Beryllium at the carbon position in 4H-SiC (P6$_{3}$mc) (4H polytype, charge +3, spin 1/2, on the quasi-cubic site of C, about C1 symmetry, nucleus: C with 1 Be at 1.83 Å and 4 Si at 1.89 to 1.95 Å, 4.94 Å from the atom with the most spin) was studied in DFT-HSE06, where its isotropic ¹³C hyperfine coupling a equals 35.7 MHz, its axial ¹³C hyperfine coupling b (A∥ = a + 2b) equals 6.60 MHz, its net spin on the atom (in its Voronoi cell) equals 0.068 electrons, its net s spin on the atom (in its PAW sphere) equals 0.006 electrons and its net p spin on the atom (in its PAW sphere) equals 0.033 electrons.